rev-vdW-DF2//r2SCAN+rVV10 run on β-ZrF4(100) with one added ZrF4 unit, reaction Zr* + F* + H2O(g) → Zr(OH)* + HF(g) at the added Zr atom (originally bonded to 6 F), 1.54 nm² cell (remark: not checked against measurements) finished: reaction energy ΔE for taking up the ligand = 0.35 eV